one W adatom on strained Au(111) (εxx = εyy = +1.5%) by RPBE (remark: not checked against measurements; the adatom is metastable, as it's lower once it enters or rearranges the surface) -> adatom migration barrier for hopping in the most favourable direction 0.103 eV, energy barrier for the exchange mechanism with a surface atom 0.078 eV